Relaxed structures from a DFT study of Ir on Al's site in ScAl7N8 (Cm)

They can include metastable forms and reference structures, such as a clean host or a free molecule. Learned potentials proposed many of the starting structures, and made any amorphous part.

A periodic cell (Al55IrN64Sc8, charge -1, atomic moments summing to 0.8 μB), relaxed in r2SCAN:
128
Lattice="-10.0372 -6.3218 -0.0035 10.0372 -6.3218 0.0035 0.0141 -6.3218 10.9645" pbc="T T T"
N -2.935 -9.482 0.014
Al 0.015 -9.481 0.037
N 1.968 -9.489 0.022
N -3.048 -6.321 0.003
Sc -0.007 -6.322 0.003
N 2.071 -6.322 0.012
Al 5.045 -6.322 0.04
N 6.992 -6.322 0.025
N -2.935 -3.162 0.015
Al 0.015 -3.161 0.036
N 1.968 -3.155 0.022
Al -2.463 -11.059 0.938
Al 2.576 -7.899 0.944
Al 7.574 -7.906 0.942
Al 2.576 -4.746 0.944
N -0.559 -11.009 0.976
Al 2.579 -11.032 1.011
N -0.599 -7.991 0.998
Al -7.458 -7.934 1.007
Al -2.503 -7.895 0.953
N 4.455 -7.842 0.972
N 4.455 -4.801 0.971
Al -2.503 -4.748 0.953
N -0.598 -4.652 0.998
N -0.558 -1.633 0.975
N -5.649 -7.913 1.218
N -5.648 -4.731 1.219
Al -4.985 -11.065 2.738
Al 0.04 -7.923 2.749
Al 5.052 -7.901 2.742
Al 0.04 -4.721 2.749
N -3.069 -11.073 2.756
Al 0.016 -11.057 2.76
N 1.909 -11.063 2.791
Al -10.021 -7.908 2.756
N -8.128 -7.903 2.788
N -3.053 -7.878 2.793
N 1.952 -7.925 2.76
N 6.969 -7.893 2.76
N -3.054 -4.766 2.793
N 1.953 -4.72 2.76
Al 5.083 -11.09 2.861
Al -4.954 -7.876 2.856
N -0.622 -9.485 3.543
N 4.411 -6.322 3.54
N -0.621 -3.158 3.542
Al -2.5 -9.482 3.646
Al 7.538 -9.484 3.649
N -5.636 -6.322 3.648
Al 2.528 -6.322 3.638
Al -2.456 -12.644 3.665
N -0.542 -12.644 3.679
Al 2.518 -12.644 3.676
Al -7.447 -9.473 3.668
N -5.53 -9.491 3.703
Al 2.59 -9.493 3.672
N 4.507 -9.474 3.707
Al -2.407 -6.322 3.683
N -0.492 -6.322 3.676
N -2.964 -12.644 5.488
Al 0.033 -12.643 5.52
N 1.977 -12.644 5.524
N -7.984 -9.468 5.483
Al -4.967 -9.465 5.512
N -3.009 -9.473 5.506
Sc -0.011 -9.485 5.484
N 2.053 -9.498 5.486
Al 5.07 -9.501 5.516
N 7.029 -9.493 5.509
Sc 10.026 -9.48 5.487
N -2.922 -6.322 5.502
Al 0.059 -6.322 5.523
N 2.013 -6.322 5.504
Sc 4.993 -6.322 5.505
Sc 5.045 -12.644 5.551
Al -2.464 -14.208 6.43
Al 2.554 -14.236 6.444
Al -2.464 -11.079 6.43
Al 2.554 -11.051 6.444
Al 7.589 -11.079 6.448
Al -7.47 -11.026 6.418
N -5.599 -10.924 6.425
N 4.438 -8.042 6.427
Al -2.448 -7.886 6.445
Al 2.567 -7.939 6.421
N -0.582 -14.13 6.476
N -0.582 -11.157 6.476
N 4.438 -10.971 6.495
N -5.599 -7.994 6.492
N -0.57 -7.804 6.482
N -0.57 -4.839 6.481
N -3.064 -14.256 8.23
Al 0.023 -14.199 8.24
Al -10.008 -11.073 8.236
N -8.117 -11.058 8.221
Al 0.023 -11.088 8.24
Al -4.97 -10.996 8.181
N -3.065 -11.031 8.23
Al 5.068 -7.97 8.183
Al 0.029 -7.892 8.24
N 1.92 -7.908 8.223
N 1.931 -14.205 8.252
N 1.931 -11.083 8.252
N 6.973 -11.055 8.256
Al 5.055 -11.049 8.257
Al -4.982 -7.916 8.253
N -3.064 -7.911 8.253
N -5.591 -12.645 8.704
Al -7.428 -12.644 9.007
N -0.642 -12.644 9.038
N -5.657 -9.468 9.009
N 4.38 -9.497 9.012
Al 2.511 -15.804 9.129
Al -2.551 -12.644 9.134
Al 2.511 -9.484 9.128
N -0.596 -6.322 9.071
Al -2.432 -15.801 9.155
N -0.518 -15.803 9.152
Al 2.587 -12.644 9.15
N 4.501 -12.644 9.153
Al 7.546 -12.644 9.155
Al -2.432 -9.486 9.155
N -0.518 -9.484 9.152
Ir -5.283 -12.642 10.765
N -7.706 -12.644 10.919
Sc -5.004 -15.684 10.957
Sc -9.874 -12.643 10.953
Sc -5.004 -9.603 10.958

A periodic cell (Al55IrN64Sc8, charge +1, atomic moments summing to 0.8 μB), relaxed in r2SCAN with forces of up to 0.11 eV/Å left:
128
Lattice="-10.0372 -6.3218 -0.0035 10.0372 -6.3218 0.0035 0.0141 -6.3218 10.9645" pbc="T T T"
Sc -5.007 -9.459 0.004
N -2.946 -9.489 0
Al 0.011 -9.476 0.025
N 1.974 -9.48 0.02
N 2.079 -6.322 0
Al 5.053 -6.322 0.029
N 6.997 -6.322 0.016
Sc -5.006 -3.184 0.004
N -2.945 -3.155 0
Al 0.01 -3.166 0.024
N 1.974 -3.163 0.02
Al -2.451 -11.064 0.938
Al -2.499 -7.906 0.943
Al 2.56 -7.884 0.944
Al 7.586 -7.902 0.941
Al 2.56 -4.759 0.944
Al -2.499 -4.737 0.943
N -0.55 -11.005 0.968
Al 2.518 -11.017 1.002
N -0.609 -7.984 0.981
Al -7.52 -7.948 0.998
N 4.445 -7.825 0.979
N 4.445 -4.818 0.978
N -0.609 -4.659 0.98
N -0.55 -1.638 0.967
N -5.648 -7.846 1.132
N -5.647 -4.798 1.133
Al -4.976 -11.081 2.74
N -3.069 -11.078 2.748
Al 0.031 -7.92 2.74
Al 5.061 -7.886 2.744
Al 0.031 -4.724 2.74
Al 0.014 -11.054 2.757
N 1.917 -11.056 2.78
Al -10.023 -7.911 2.754
N -8.121 -7.91 2.777
Al -4.944 -7.877 2.842
N -3.061 -7.881 2.769
N 1.944 -7.921 2.75
N 6.969 -7.888 2.751
Al -4.943 -4.767 2.842
N -3.061 -4.763 2.769
N 1.944 -4.723 2.75
N -0.623 -9.483 3.534
N 4.396 -6.322 3.53
N -0.622 -3.161 3.534
Al -2.498 -9.487 3.635
Al 7.539 -9.479 3.639
N -5.642 -6.322 3.593
Al 2.509 -6.322 3.634
Al -2.441 -12.644 3.658
N -0.528 -12.644 3.672
Al 2.507 -12.644 3.666
Al -7.459 -9.484 3.663
N -5.537 -9.488 3.666
Al 2.578 -9.482 3.666
N 4.5 -9.478 3.669
Al -2.42 -6.322 3.679
N -0.51 -6.322 3.659
N -2.955 -12.644 5.478
Al 0.043 -12.644 5.516
N 1.992 -12.644 5.512
Sc 5.02 -12.644 5.527
N -7.975 -9.473 5.477
Al -4.969 -9.473 5.502
N -3.017 -9.482 5.49
Sc -0.009 -9.482 5.476
N 2.062 -9.492 5.48
Al 5.068 -9.493 5.505
N 7.02 -9.483 5.494
Sc 10.029 -9.483 5.479
N -2.947 -6.322 5.494
Al 0.045 -6.322 5.506
N 1.999 -6.322 5.495
Sc 5.01 -6.322 5.471
Al -2.451 -14.208 6.416
Al 2.556 -14.238 6.437
Al -2.451 -11.079 6.416
Al 7.582 -11.075 6.432
Al -7.483 -11.037 6.406
N -5.603 -10.951 6.431
Al 2.556 -11.049 6.437
N 4.435 -8.014 6.434
Al -2.456 -7.89 6.429
Al 2.554 -7.929 6.409
N -0.571 -14.13 6.473
N -0.571 -11.157 6.473
N 4.442 -10.961 6.487
N -5.595 -8.004 6.484
N -0.576 -7.805 6.468
N -0.575 -4.838 6.468
N -3.064 -14.251 8.224
Al 0.031 -14.202 8.237
N 1.942 -14.209 8.248
Al -10.012 -11.072 8.22
N -8.107 -11.06 8.218
Al 0.031 -11.086 8.236
N 1.942 -11.078 8.247
N 6.971 -11.054 8.245
Al -4.949 -10.988 8.157
N -3.064 -11.037 8.224
Al 5.061 -11.048 8.244
Al 5.089 -7.978 8.161
Al -4.976 -7.918 8.241
N -3.066 -7.911 8.242
Al 0.025 -7.894 8.224
N 1.93 -7.906 8.222
N -5.565 -12.645 8.868
Al -7.464 -12.644 9.007
N -0.645 -12.644 9.039
N -5.636 -9.49 9.037
N 4.401 -9.476 9.04
Al -2.425 -15.808 9.136
N -0.514 -15.804 9.146
Al 2.512 -15.802 9.125
Al -2.535 -12.644 9.113
Al 2.593 -12.644 9.138
N 4.508 -12.644 9.149
Al 7.548 -12.644 9.137
Al -2.425 -9.479 9.136
N -0.514 -9.484 9.145
Al 2.512 -9.486 9.124
N -0.592 -6.322 9.057
Sc -9.901 -12.643 10.942
N -7.706 -12.644 10.927
Ir -5.317 -12.644 10.866
N -3.116 -12.643 10.956
Sc 0.027 -12.644 10.957

A periodic cell (Al55IrN64Sc8, charge +3, atomic moments summing to 0.8 μB), relaxed in r2SCAN:
128
Lattice="-10.0372 -6.3218 -0.0035 10.0372 -6.3218 0.0035 0.0141 -6.3218 10.9645" pbc="T T T"
N -2.941 -9.493 0.001
Al 0.027 -9.465 0.018
N 1.997 -9.469 0.016
Sc 5.046 -9.457 0.004
N -3.198 -6.322 0.018
Al 5.084 -6.322 0.022
N 7.032 -6.322 0.016
N -2.941 -3.15 0.001
Al 0.026 -3.178 0.017
N 1.996 -3.176 0.016
Sc 5.046 -3.187 0.004
Al -2.43 -11.066 0.944
Al 7.607 -7.899 0.947
N -0.528 -10.984 0.972
Al 2.46 -11.013 0.984
Al -7.578 -7.953 0.98
N -0.597 -7.972 0.975
Al -2.464 -7.946 0.959
Al 2.581 -7.875 0.952
N 4.468 -7.816 0.984
Al 2.581 -4.769 0.952
N 4.468 -4.828 0.984
Al -2.464 -4.697 0.959
N -0.597 -4.671 0.974
N -0.528 -1.659 0.971
N -5.645 -7.8 1.074
N -5.644 -4.844 1.075
Al -4.951 -11.091 2.745
N -3.047 -11.078 2.748
Al 0.046 -7.915 2.744
N 1.956 -7.917 2.746
Al 5.086 -7.875 2.748
Al 0.046 -4.729 2.744
N 1.955 -4.728 2.747
N 1.944 -11.05 2.772
Al 0.028 -11.047 2.762
Al -10.009 -7.918 2.758
N -8.094 -7.915 2.768
N -3.054 -7.887 2.76
N 6.991 -7.887 2.752
N -3.053 -4.757 2.76
Al -4.917 -7.894 2.857
Al -4.916 -4.75 2.857
N -0.606 -9.478 3.535
N -5.631 -6.322 3.536
N 4.411 -6.322 3.534
N -0.606 -3.166 3.534
Al -2.478 -9.495 3.645
Al 7.559 -9.47 3.648
Al 2.523 -6.322 3.635
Al -2.419 -12.644 3.66
N -0.502 -12.643 3.668
Al 2.509 -12.644 3.658
Al -7.452 -9.494 3.661
N -5.526 -9.489 3.653
Al 2.586 -9.471 3.665
N 4.512 -9.477 3.656
Al -2.397 -6.322 3.672
N -0.496 -6.322 3.661
N -2.941 -12.643 5.479
Al 0.061 -12.644 5.517
N 2.018 -12.643 5.503
Sc 5.021 -12.643 5.509
Sc -10.027 -9.48 5.474
N -7.954 -9.477 5.475
Al -4.957 -9.477 5.506
N -3.012 -9.483 5.493
Sc 0.011 -9.485 5.478
N 2.084 -9.488 5.478
Al 5.08 -9.488 5.51
N 7.026 -9.482 5.496
N -2.947 -6.322 5.478
Al 0.06 -6.322 5.508
N 2.015 -6.322 5.494
Sc 5.028 -6.322 5.47
Al -2.436 -14.207 6.409
Al 2.57 -14.239 6.433
Al -2.436 -11.08 6.409
Al 7.594 -11.079 6.425
Al -7.476 -11.041 6.401
Al 2.57 -11.048 6.433
Al -2.443 -7.885 6.422
Al 2.561 -7.924 6.405
N -0.56 -14.127 6.476
N -0.56 -11.159 6.476
N -5.591 -10.965 6.456
N 4.46 -10.962 6.483
N -5.578 -8.003 6.479
N 4.446 -8 6.459
N -0.561 -7.807 6.466
N -0.561 -4.836 6.465
N -3.062 -14.246 8.233
Al 0.048 -14.201 8.232
N 1.958 -14.202 8.245
Al -10 -11.068 8.215
N -8.079 -11.059 8.224
Al 0.048 -11.087 8.232
N 1.958 -11.086 8.244
Al 5.088 -11.063 8.234
N 6.994 -11.051 8.243
N -3.061 -11.041 8.234
Al -4.931 -10.942 8.163
Al 5.106 -8.023 8.166
Al -4.949 -7.902 8.231
N -3.044 -7.915 8.239
Al 0.037 -7.897 8.219
N 1.958 -7.906 8.228
Al -7.52 -12.643 9.035
N -5.536 -12.644 9.03
N -5.619 -9.472 9.05
N -0.571 -6.322 9.043
Al -2.404 -15.815 9.136
N -0.496 -15.8 9.144
Al 2.522 -15.786 9.12
Al -2.505 -12.644 9.077
N -0.639 -12.644 9.054
Al 2.62 -12.644 9.135
N 4.534 -12.643 9.148
Al 7.566 -12.644 9.129
Al -2.404 -9.473 9.136
N -0.497 -9.488 9.144
Al 2.522 -9.502 9.12
N 4.418 -9.493 9.053
Sc -9.951 -12.643 10.944
N -7.74 -12.644 10.938
Ir -5.257 -12.644 10.926
Sc 0.075 -12.644 10.958
N 2.128 -12.644 10.963

A periodic cell (Al55IrN64Sc8, charge -2, atomic moments summing to 1.7 μB), relaxed in r2SCAN:
128
Lattice="-10.0372 -6.3218 -0.0035 10.0372 -6.3218 0.0035 0.0141 -6.3218 10.9645" pbc="T T T"
N -2.945 -9.476 0.01
Al 0.034 -9.5 0.032
N 1.969 -9.502 0.007
Sc -0.162 -6.322 0.004
N 2.001 -6.322 0.006
Al 5.024 -6.321 0.032
N 6.988 -6.322 0.018
N -2.945 -3.167 0.01
Al 0.034 -3.143 0.033
N 1.969 -3.143 0.007
N -2.644 -6.321 0.093
Al -2.493 -11.043 0.942
Al 2.54 -7.895 0.926
Al 7.544 -7.921 0.946
Al 2.54 -4.748 0.926
Al 2.542 -11.096 0.959
N -0.605 -10.982 0.996
N -0.536 -8.048 1.025
Al -7.495 -7.869 0.956
Al -2.43 -7.93 0.976
N 4.433 -7.844 0.959
N 4.434 -4.799 0.959
Al -2.429 -4.713 0.976
N -0.535 -4.594 1.026
N -0.605 -1.661 0.996
N -5.673 -7.854 1.132
N -5.673 -4.79 1.132
Al 5.031 -7.903 2.728
Al 5.031 -4.741 2.728
N -3.091 -11.072 2.758
Al 0.01 -11.051 2.755
N 1.904 -11.059 2.776
N -8.134 -7.906 2.773
Al -4.977 -7.867 2.785
N -3.066 -7.887 2.783
Al 0.059 -7.932 2.761
N 1.962 -7.925 2.766
N 6.946 -7.894 2.761
Al -4.976 -4.777 2.785
N -3.066 -4.756 2.783
Al 0.059 -4.712 2.761
N 1.962 -4.719 2.767
Al 0.01 -1.592 2.755
N 4.406 -6.322 3.538
Al -2.513 -9.482 3.648
N -0.631 -9.486 3.558
N -5.645 -6.322 3.612
Al 2.526 -6.322 3.638
N -0.631 -3.157 3.558
Al -2.468 -12.643 3.656
N -0.553 -12.643 3.668
Al 2.508 -12.643 3.652
Al -7.449 -9.465 3.653
N -5.537 -9.476 3.677
Al 2.589 -9.5 3.657
N 4.5 -9.489 3.68
Al 7.524 -9.483 3.651
Al -2.42 -6.322 3.663
N -0.499 -6.322 3.669
N -2.968 -12.643 5.48
Al 0.025 -12.644 5.506
N 1.971 -12.644 5.505
Sc 5.033 -12.644 5.516
N -7.977 -9.472 5.476
Al -4.981 -9.461 5.496
N -3.027 -9.475 5.499
Sc -0.004 -9.482 5.484
N 2.06 -9.493 5.479
Al 5.056 -9.504 5.498
N 7.01 -9.491 5.502
Sc 10.034 -9.483 5.488
N -2.935 -6.322 5.488
Al 0.044 -6.322 5.518
N 2.001 -6.322 5.501
Sc 4.99 -6.322 5.502
Al -2.468 -14.209 6.422
Al 2.547 -14.234 6.433
Al -2.468 -11.078 6.423
Al 2.548 -11.053 6.433
Al 7.57 -11.076 6.437
Al -7.474 -11.034 6.425
N -5.602 -10.922 6.418
N 4.436 -8.044 6.42
Al -2.467 -7.889 6.434
Al 2.564 -7.931 6.428
N -0.586 -14.133 6.456
N -0.586 -11.154 6.456
N 4.43 -10.978 6.478
N -5.607 -7.988 6.475
N -0.589 -7.806 6.469
N -0.589 -4.837 6.468
N -3.068 -14.259 8.212
Al 0.015 -14.197 8.226
N 1.923 -14.209 8.235
N -8.141 -11.058 8.216
Al 0.015 -11.09 8.226
N 1.923 -11.079 8.235
N 6.948 -11.05 8.246
Al -4.98 -11.008 8.188
N -3.068 -11.029 8.213
Al 5.031 -11.049 8.245
Al 5.058 -7.958 8.192
Al -5.006 -7.917 8.242
N -3.089 -7.916 8.242
Al 0.01 -7.892 8.229
N 1.897 -7.909 8.219
Al 0.01 -4.752 8.229
N -5.688 -12.644 8.688
N -0.641 -12.644 8.986
N -5.674 -9.47 8.995
N 4.363 -9.496 8.998
N -0.643 -6.322 9.018
Al -2.443 -15.795 9.149
N -0.53 -15.803 9.146
Al 2.495 -15.807 9.118
Al -7.508 -12.645 9.086
N 4.474 -12.644 9.148
Al 7.512 -12.644 9.129
Al -2.443 -9.492 9.149
N -0.53 -9.484 9.146
Al 2.495 -9.481 9.118
Al -2.586 -12.644 9.175
Al 2.544 -12.644 9.157
Ir -4.988 -12.645 10.603
Sc -5.019 -15.664 10.941
N -8.001 -12.644 10.937
Sc -5.019 -9.622 10.942
Sc 10.015 -12.643 10.962

A periodic cell (Al55IrN64Sc8, charge -4), relaxed in r2SCAN:
128
Lattice="-10.0372 -6.3218 -0.0035 10.0372 -6.3218 0.0035 0.0141 -6.3218 10.9645" pbc="T T T"
Al -0.023 -9.475 0.045
N 1.904 -9.483 0.002
Sc -4.978 -9.263 0.011
N 1.999 -6.322 0.012
Al 5.02 -6.321 0.045
N 6.994 -6.322 0.026
Sc -4.979 -3.38 0.011
Al -0.022 -3.167 0.045
N 1.904 -3.161 0.002
N -2.883 -3.125 -0.002
Ir -4.501 -6.323 0.417
Al -7.616 -7.875 0.948
Al -2.531 -7.883 0.943
Al 2.539 -7.903 0.919
Al -2.529 -4.759 0.943
Al 2.539 -4.741 0.919
Al 2.422 -11.09 0.952
Al -2.488 -11.048 0.95
N -0.601 -10.985 1.016
N 4.441 -7.857 0.958
Al 7.55 -7.917 0.954
N 4.441 -4.786 0.957
N -0.601 -1.657 1.015
N -0.573 -8.042 1.055
N -5.851 -7.894 1.133
N -5.85 -4.747 1.133
N -0.572 -4.601 1.055
Al -5.011 -11.045 2.725
Al 5.027 -7.921 2.729
Al -4.935 -7.773 2.688
Al -4.934 -4.87 2.688
Al -0.013 -14.232 2.777
N -3.089 -11.073 2.767
Al -0.013 -11.054 2.777
N 1.858 -11.064 2.804
N -8.18 -7.902 2.801
Al 0.051 -7.935 2.763
N 1.967 -7.931 2.771
N 6.948 -7.892 2.771
N -3.019 -4.737 2.849
Al 0.051 -4.708 2.763
N 1.967 -4.713 2.772
N -3.02 -7.906 2.85
N 4.413 -6.322 3.54
Al 2.5 -12.644 3.649
N -0.625 -9.492 3.583
Al 2.615 -9.518 3.644
Al -7.423 -9.448 3.64
N -5.67 -6.322 3.635
Al 2.53 -6.322 3.636
N -0.625 -3.152 3.583
Al -2.484 -12.643 3.665
N -0.578 -12.643 3.687
N -5.515 -9.45 3.666
Al -2.505 -9.487 3.669
N 4.523 -9.516 3.67
Al 7.533 -9.478 3.672
Al -2.398 -6.322 3.68
N -0.473 -6.322 3.691
N -2.97 -12.644 5.492
Al 0.027 -12.644 5.512
N 1.972 -12.644 5.52
Sc -10.01 -9.49 5.483
N -7.947 -9.476 5.478
Al -4.973 -9.455 5.487
N -3.021 -9.479 5.517
Sc 0.028 -9.476 5.487
N 2.09 -9.49 5.481
Al 5.064 -9.511 5.49
N 7.017 -9.487 5.52
Sc -4.987 -6.322 5.507
N -2.918 -6.322 5.509
Al 0.062 -6.322 5.527
N 2.021 -6.322 5.512
Sc 4.984 -6.322 5.509
Al -2.468 -14.217 6.423
Al 2.574 -14.237 6.432
N -0.581 -14.144 6.447
Al -2.468 -11.07 6.424
N -0.581 -11.144 6.447
Al 2.575 -11.051 6.432
Al 7.579 -11.075 6.444
Al -7.449 -11.036 6.444
N -5.58 -10.916 6.429
N 4.457 -8.049 6.432
Al -2.458 -7.891 6.441
Al 2.588 -7.93 6.448
N 4.45 -10.979 6.49
N -5.588 -7.987 6.487
N -0.577 -7.807 6.474
N -0.577 -4.837 6.473
Al -4.991 -14.221 8.224
N -3.063 -14.248 8.212
Al 0.064 -14.218 8.207
N 1.963 -14.224 8.233
Al -10.012 -11.076 8.231
N -8.132 -11.058 8.225
Al -4.991 -11.067 8.225
Al 0.064 -11.07 8.207
N 1.964 -11.064 8.232
N -3.063 -11.04 8.212
N 6.95 -11.046 8.246
N -3.087 -7.92 8.243
Al 0.025 -7.89 8.235
N 1.905 -7.909 8.229
Al 5.034 -11.029 8.267
Al -5.003 -7.937 8.263
N -5.667 -12.644 8.791
N -0.539 -12.644 8.908
N -5.653 -9.5 9.034
N 4.385 -9.466 9.037
N -0.661 -6.322 9
N -0.526 -15.8 9.13
Al 2.51 -15.82 9.145
Al -7.447 -12.644 9.122
Al -2.45 -12.644 9.053
Al 7.499 -12.644 9.13
N -0.526 -9.488 9.131
Al 2.51 -9.468 9.145
Al -2.436 -15.793 9.151
Al 2.545 -12.644 9.172
N 4.482 -12.644 9.152
Al -2.436 -9.495 9.151
N -8.079 -12.644 10.925
N -2.411 -12.642 10.864
N -2.868 -15.841 10.962
Sc -0.227 -12.643 10.961
Sc 9.964 -12.643 10.953

A periodic cell (Al27IrN32Sc4, charge -4), relaxed in r2SCAN with forces of up to 0.25 eV/Å left:
64
Lattice="-5.0116 6.3218 5.4805 5.0116 6.3218 -5.4805 -5.0257 6.3218 -5.484" pbc="T T T"
Al 0.012 11.012 -8.161
N -0.68 9.462 -7.41
Al -2.545 9.449 -7.319
Al -2.457 12.634 -7.318
N -0.553 12.633 -7.306
Al -2.544 15.818 -7.317
Sc 0.041 9.264 -5.501
N -3.077 9.468 -5.494
N 2.131 9.48 -5.46
N -2.926 12.635 -5.491
N -3.081 15.799 -5.494
Al -4.993 9.492 -5.428
Sc -5.002 12.632 -5.396
Al -4.997 15.774 -5.428
N 2.554 6.315 -5.35
Al -2.419 11.024 -4.593
N -0.548 11.093 -4.583
Al -2.419 14.245 -4.592
Al -2.557 7.852 -4.526
Al 2.602 7.93 -4.497
N -5.593 10.957 -4.458
N -5.594 14.309 -4.459
N -5.539 8.051 -4.424
N -5.542 17.215 -4.424
N -0.765 7.925 -4.323
N -3.009 10.976 -2.818
Al -0.038 11.048 -2.784
N -3.011 14.29 -2.815
N -3.119 4.732 -2.653
N 1.924 4.738 -2.705
Al 0.004 4.759 -2.708
Al -4.997 7.932 -2.681
N -3.116 7.889 -2.654
Al 0.004 7.864 -2.71
N 1.924 7.886 -2.705
Al -4.956 11.098 -2.61
Al -4.958 14.168 -2.615
N -5.883 12.634 -2.152
N -0.653 12.634 -2.041
N -5.691 9.479 -1.929
N -0.529 3.143 -1.777
Al -2.425 3.155 -1.823
Al -2.5 6.31 -1.803
N -0.614 6.311 -1.848
Al -2.422 9.468 -1.825
N -0.527 9.48 -1.78
Al -7.649 12.633 -1.826
Al -2.623 12.633 -1.816
Ir -4.582 12.621 -0.424
Al -4.978 6.313 0.02
N -3.023 6.311 0.046
N -2.877 9.462 0.017
Sc -4.967 9.689 -0.021
N -8.138 12.634 0.003
Sc -0.261 12.633 -0.001
N -5.56 7.854 0.897
Al -2.447 4.717 0.976
Al -2.448 7.905 0.976
Al -2.416 11.017 0.978
Al -7.572 11.092 0.954
N -5.783 11.017 1.164
N -3.167 4.705 2.735
Al -5.049 7.899 2.696
N -3.167 7.917 2.735

A periodic cell (Al55IrN64Sc8, charge -4), relaxed in r2SCAN:
128
Lattice="-10.0372 -6.3218 -0.0035 10.0372 -6.3218 0.0035 0.0141 -6.3218 10.9645" pbc="T T T"
Al 0.022 -9.505 0.024
Sc -0.247 -6.322 0.007
N 1.99 -6.321 0.008
Al 5.015 -6.32 0.03
N 6.989 -6.322 0.008
Al 0.023 -3.138 0.023
N -2.471 -6.319 0.138
Al 2.522 -11.089 0.945
Al -2.491 -11.05 0.933
Al -7.517 -7.877 0.942
Al 2.538 -7.899 0.912
Al 7.545 -7.915 0.937
Al 2.54 -4.742 0.912
N -0.607 -10.988 1.002
N -0.521 -8.078 1.037
Al -2.43 -7.942 0.962
N 4.435 -7.839 0.954
N 4.437 -4.801 0.953
Al -2.425 -4.698 0.965
N -0.519 -4.564 1.038
N -0.608 -1.655 1.002
N -5.743 -7.95 1.143
N -5.738 -4.696 1.137
N -3.089 -11.072 2.747
Al -4.989 -7.873 2.75
Al 5.026 -7.904 2.723
Al -4.989 -4.77 2.747
Al 5.027 -4.738 2.722
N 1.892 -11.055 2.788
Al 0.009 -11.049 2.754
N -8.147 -7.91 2.785
N -3.072 -7.895 2.77
Al 0.069 -7.937 2.755
N 1.973 -7.924 2.771
N 6.948 -7.893 2.751
N -3.071 -4.749 2.77
Al 0.07 -4.706 2.756
N 1.973 -4.719 2.771
Al 0.008 -1.594 2.755
N 4.418 -6.321 3.55
Al -2.466 -12.643 3.642
Al 2.513 -12.644 3.635
Al -2.517 -9.478 3.637
N -0.632 -9.486 3.563
Al 7.52 -9.487 3.641
N -5.643 -6.321 3.587
Al -2.426 -6.322 3.635
Al 2.541 -6.322 3.647
N -0.632 -3.157 3.563
N -0.552 -12.643 3.658
Al -7.428 -9.465 3.651
N -5.523 -9.485 3.7
Al 2.609 -9.5 3.655
N 4.514 -9.48 3.701
N -0.497 -6.322 3.661
Sc -5.024 -12.644 5.525
N -2.941 -12.644 5.458
Al 0.049 -12.644 5.488
N 1.995 -12.644 5.498
Sc 5.023 -12.644 5.496
N -7.949 -9.488 5.482
Al -4.976 -9.488 5.524
N -3.023 -9.47 5.477
Sc 0.025 -9.466 5.477
N 2.088 -9.478 5.485
Al 5.061 -9.478 5.526
N 7.014 -9.496 5.479
N -2.945 -6.322 5.466
Al 0.049 -6.322 5.513
N 2.007 -6.322 5.511
Sc 0.026 -3.178 5.477
Al -2.44 -14.22 6.386
Al 2.558 -14.24 6.433
N -0.551 -14.14 6.423
Al -2.44 -11.068 6.387
N -0.551 -11.148 6.423
Al 7.559 -11.076 6.421
Al 2.557 -11.048 6.433
Al -2.479 -7.89 6.418
Al -7.437 -11.047 6.461
N 4.438 -10.978 6.474
N -5.567 -10.944 6.479
N -5.599 -7.988 6.471
N 4.47 -8.022 6.482
Al 2.601 -7.919 6.465
N -0.604 -7.803 6.454
N -0.604 -4.842 6.454
N -3.002 -14.294 8.14
N -3.004 -10.995 8.142
Al 0.013 -14.198 8.214
N 1.927 -14.211 8.228
Al 0.013 -11.091 8.214
N 1.926 -11.077 8.228
N 6.942 -11.056 8.232
Al 10.028 -11.07 8.22
N -8.181 -11.047 8.214
Al 5.024 -11.035 8.247
Al -5.013 -7.932 8.245
N -3.095 -7.911 8.229
Al -0.01 -7.896 8.217
N 1.856 -7.92 8.218
Al -4.931 -14.187 8.342
Al -4.932 -11.102 8.34
N -5.831 -12.644 8.763
N -0.629 -12.644 8.958
N -5.68 -9.477 8.999
N 4.356 -9.491 9.001
N -0.66 -6.322 9.002
Al -2.437 -15.79 9.125
N -0.531 -15.806 9.133
Al 2.495 -15.815 9.118
Al -7.572 -12.645 9.117
N 4.471 -12.644 9.141
Al 7.498 -12.644 9.116
Al -2.438 -9.499 9.125
N -0.532 -9.482 9.134
Al 2.495 -9.473 9.118
Al -2.621 -12.645 9.155
Al 2.532 -12.644 9.164
Ir -4.593 -12.655 10.545
Sc -4.983 -15.629 10.924
Sc -4.986 -9.65 10.927
N -2.887 -15.823 10.959
N 1.954 -15.819 10.957
N -8.058 -12.643 10.958
Sc 9.982 -12.644 10.957
N -2.89 -9.466 10.96
N 1.953 -9.468 10.957
